First-principles data

compound, space group, system, method, remark, ω_max(Γ) [cm⁻¹]
PtRuNi2Si2, P4mm, -, r2SCAN meta-GGA, without LO-TO splitting, 437
Lu2S2BrI, "Pmm2, #25", -, PET-OMat-S+D3(BJ) (machine-learned potential), without LO-TO splitting, 321
Cd6MgSe3Te4, "R3m, #160", -, SevenNet-l3i5+D3(BJ) (machine-learned potential), without LO-TO splitting, 285
ordered AlP0.8As0.2, "I-4m2, #119", P = 1 GPa, DFT (PBEsol), without LO-TO splitting, 472
HfFe5, "F-43m, #216", -, r2SCAN meta-GGA, without LO-TO splitting, 409
Hf3NbBi2P2, "P3m1, #156", lattice fixed to that of Hf3ZrBi2P2, PET-OMAD-S (machine-learned potential), without LO-TO splitting, 388
Cd4Zn2SeS3Te2, "C2, #5", "(001) plane strained biaxially by -4.5%, remaining dimensions unchanged", MACE-MPA-0 (machine-learned potential), without LO-TO splitting, 305
TaRuNiCu, Pmmm, -, MACE-MPA-0 (machine-learned potential), without LO-TO splitting, 238
W3Ir5, "Amm2, #38", lattice fixed to that of V3Ir5, DFT (PBEsol), without LO-TO splitting, 242
Mg2Cd2STe3, "Cm, #8", (001)-plane biaxial strain: -3.6%, r2SCAN meta-GGA, without LO-TO splitting, 305
Ta2TiNb3, "R-3m, #166", lattice fixed to that of Ta2Nb3V, PET-OMat-S (machine-learned potential), without LO-TO splitting, 387
YLuNb2O8, Cm, -, DFT (PBEsol), without LO-TO splitting, 845